- Pd9Y2Zr (space group #123), neutral H(i), 24-atom cell, μi = μi(pure element): r2SCAN defect formation energy -0.17 eV
- ordered InP0.5As0.5 (space group #25), neutral V(In) (site 1 of 5), 32-atom cell, μi = μi(pure element): PBEsol (remark: doubtful) defect formation energy 3.00 eV
- lanthanum iron oxide (space group #74), neutral V(Fe), 40-atom cell, μi = μi(pure element): r²SCAN+rVV10 (remark: doubtful: it includes the strain energy of another functional's geometry) defect formation energy 3.08 eV
- Cr3Nb2Si (space group #194), neutral V(Cr), 36-atom cell, μi = μi(pure element): SCAN+rVV10 (remark: doubtful: it includes the strain energy of another functional's geometry) defect formation energy 3.27 eV
- Ag3Al4Ba2Zn (space group #115), neutral Zn(Al) (site 3 of 3), 30-atom cell, μi = μi(pure element): r²SCAN+SOC (remark: doubtful: it includes the strain energy of another functional's geometry) defect formation energy -0.11 eV
- AgCuIrMg3Y3 (space group #143), neutral V(Mg), 27-atom cell, μi = μi(pure element): r²SCAN+SOC (remark: doubtful: it includes the strain energy of another functional's geometry) defect formation energy 1.48 eV
- C3In2N3Zr8 (space group #164), neutral V(C) (site 1 of 2), 48-atom cell, μi = μi(pure element): PBEsol defect formation energy 1.77 eV
- BeCdS4Zn2 (space group #8), neutral V(S) (site 6 of 8), 32-atom cell, μi = μi(pure element): PBEsol defect formation energy 3.08 eV
- BaIn6Pt4 (space group #187), neutral In(Pt) (8-fold site), 33-atom cell, μi = μi(pure element): optB88-vdW (remark: doubtful: it includes the strain energy of another functional's geometry) defect formation energy 1.48 eV
- AlSr (space group #63), neutral C(i), supercell of 32 atoms, under aluminum-rich conditions: optB88-vdW (remark: doubtful: it includes the strain energy of another functional's geometry) defect formation energy 0.83 eV
- Bi3Ga3Zr10 (space group #189), neutral Bi(Zr) (next to 3 Bi, 2 Ga and 10 Zr), 32-atom cell, μi = μi(pure element): PBEsol defect formation energy 1.89 eV
- Te3Se4 (space group C2/m), neutral Te vacancy (site 2 of 2), 35-atom cell, Te-rich: PET-OMat-S+D3(BJ) (machine-learned potential) defect formation energy -0.06 eV